Computed values

| Compound | Space group | Theory | Magnetization M [μ_B/atom] |
|---|---|---|---|
| Na3MnSiO4(CO3) | #11 | r²SCAN+U | 0.00 |
| Gd3Co2Ge3 | Cmcm | r²SCAN | 2.40 |